Simulation summary

formula; space group; method; plasma frequency [eV]; rms Fermi velocity [×10⁵ m/s]; resistivity times mean free path [×10⁻¹⁶ Ω m²]; lowest plasma frequency [eV]; highest plasma frequency [eV]; resistivity times mean free path along best axis [×10⁻¹⁶ Ω m²]
RuIr2; Immm; r2SCAN meta-GGA; 9.11; 7.23; 4.58; 8.79; 9.66; 4.16